Task: estimate the GW (G0W0@PBE) result for ZnSiN₂ (P3m1) (pressurized to 4.5 GPa).
Answer: computed band gap 1.92 eV

Q: What does PBEsol give for PdPtSi (P6̄2m)?
A: The computed band gap is 0.00 eV.